Simulation summary

| formula | space group | method | result |
|---|---|---|---|
| triclinic CuSnF6 | P-1 | r2SCAN | modulus of elasticity in shear 22.8 GPa; elastic modulus 53.6 GPa; Poisson ratio 0.18; calculated density 4.68 g/cc; inverse volume compressibility 22.8 GPa; universal anisotropic index 3.0 |
| tetragonal CaZrZn2 | P4/mmm | r2SCAN | Zr quadrupolar coupling magnitude 38.7 MHz; highest zero-field quadrupole resonance frequency of the Zr nuclei 11.6 MHz; Zn-site Vzz 1.64 ×10²¹ V/m²; asymmetry parameter of the electric field gradient at Zn 0.00; Zn quadrupolar coupling magnitude 4.84 MHz; highest zero-field quadrupole resonance frequency of the Zn nuclei 1.45 MHz |